Al1 Li1 Pd2 (Fm3̄m, #225) was studied in r2SCAN meta-GGA, where its ρ_calc equals 7.66 g/cm^3, its energy of cohesion equals 4.15 eV atom⁻¹ and its electronic density of states at the Fermi level N(EF) equals 0.42 per eV per atom.
Within r2SCAN meta-GGA, F6 Ir1 Ru1 (R3̄, #148) is found to have a ρ_calc of 6.94 g/cm^3, a formation energy with respect to competing phases of 20 meV per atom and an energy of cohesion of 4.03 eV atom⁻¹.
C2 Fe1 Mg1 O6 (R3̄, #148) was studied in r2SCAN+U, where its ρ_calc equals 3.49 g/cm^3. Experiment gives C2 Fe1 Mg1 O6 (pistomesite, R-3c) a density of 3.42 g/cm³ (single crystal).
C1 Cl2 N2 S2 (Pbca, #61) was studied in rev-vdW-DF2, where its ρ_calc equals 2.18 g/cm^3.
Within r2SCAN+rVV10, Ba1 Cr1 S2 (P4/nmm, #129) is found to have a ρ_calc of 4.39 g/cm^3, a formation energy with respect to competing phases of 9 meV per atom and an energy of cohesion of 4.70 eV atom⁻¹.
Pb3HgBr6 (P21/m) was studied in r2SCAN+rVV10, where its ρ_calc equals 7.02 g/cm^3 and its energy of cohesion equals 2.81 eV atom⁻¹.
Within r2SCAN+rVV10, Fr2ThBr6 (Fm-3m) is found to have a ρ_calc of 5.48 g/cm^3 and a formation energy with respect to competing phases of -81 meV per atom.
La2Co17 (R-3m) was studied in GGA-PBE, where its ρ_calc equals 8.48 g/cm^3, its formation energy with respect to competing phases equals 8 meV per atom, its energy of cohesion equals 4.97 eV atom⁻¹ and its electronic density of states at the Fermi level N(EF) equals 1.19 per eV per atom.
Cl6 Cr1 Cs2 Sn1 (I4/mmm, #139) was studied in r2SCAN+U, where its ρ_calc equals 3.57 g/cm^3 and its formation energy with respect to competing phases equals 31 meV per atom.
Within r2SCAN meta-GGA, B1 Gd1 Pd3 (Pm3̄m, #221) is found to have a ρ_calc of 10.11 g/cm^3, a formation energy with respect to competing phases of 153 meV per atom, an energy of cohesion of 5.09 eV atom⁻¹ and an electronic density of states at the Fermi level N(EF) of 0.57 per eV per atom.
Within r2SCAN meta-GGA, Y2RuRh (Fm-3m) is found to have a ρ_calc of 8.06 g/cm^3, an energy of cohesion of 5.60 eV atom⁻¹ and an electronic density of states at the Fermi level N(EF) of 0.48 per eV per atom.
Within GGA-PBE, Li5 N3 Si1 (C2, #5) is found to have a ρ_calc of 2.11 g/cm^3, a formation energy with respect to competing phases of 24 meV per atom and an energy of cohesion of 3.90 eV atom⁻¹. Experimentally, Li5 N3 Si1 (cubic, Ia-3) has a density of 2.23 g/cm³.
Within HSE06 hybrid DFT, Au1 Ca1 Sb1 (F4̄3m, #216) is found to have a ρ_calc of 7.67 g/cm^3.
Y2Ga3 (Immm) was studied in GGA-PBE, where its ρ_calc equals 5.85 g/cm^3, its formation energy with respect to competing phases equals 80 meV per atom, its energy of cohesion equals 3.85 eV atom⁻¹ and its electronic density of states at the Fermi level N(EF) equals 0.82 per eV per atom.
Within r2SCAN meta-GGA, CsSbBr6 (F-43m) is found to have a ρ_calc of 3.74 g/cm^3, a formation energy with respect to competing phases of 13 meV per atom and an energy of cohesion of 2.33 eV atom⁻¹.
Within r2SCAN meta-GGA, Bi1 K1 Zn1 (P6₃/mmc, #194) is found to have a ρ_calc of 5.17 g/cm^3, a formation energy with respect to competing phases of -46 meV per atom, an energy of cohesion of 1.92 eV atom⁻¹ and an electronic density of states at the Fermi level N(EF) of 0.016 per eV per atom.